First-principles data

| Compound | Space group | Case | Theory | Remark | Result |
|---|---|---|---|---|---|
| ScZr2In3 | Cmmm | -1.2% biaxial strain in the (010) plane | MACE-MPA-0 (machine-learned potential) | - | volume 22 Å³/atom |
| tetragonal Ti3Pd5 | P4/mmm, No. 123 | +1.2% [100] uniaxial strain | SOGGA | - | volume 15 Å³/atom |
| monoclinic RhCoRu2Ni2 | Cm, No. 8 | at 8 gigapascals | MS-PBEl | - | net magnetic moment 0.4 μB/atom |
| hexagonal WMoN2 | P-6m2, No. 187 | - | PBEsol | - | density of states within about 0.2 eV of the Fermi level 0.514 states/eV per atom; mean Fermi velocity 6.379 10⁵ m/s; shear modulus (Hill average) 174.4 GPa; Young's modulus (Hill average) 454.6 GPa; elastic constant C11 661.5 GPa; elastic constant C12 202.1 GPa |
| cubic In2WBr6 | Fm-3m, No. 225 | - | HSE06 | - | formation energy -0.5 eV/atom |
| Y2CuZn4Ga3 | P-4m2 | +1% biaxial strain in the (100) plane | PBEsol | - | volume 17 Å³/atom |
| trigonal Mg2CdZnS4 | P3m1, No. 156 | +1.2% isotropic strain within the (0001) plane | HSE06 | - | volume 23 Å³/atom |
| rhombohedral SnGeSeTe | R3m, No. 160 | - | HSE06 | doubtful: it includes the strain energy of another functional's geometry | formation energy -0.2 eV/atom |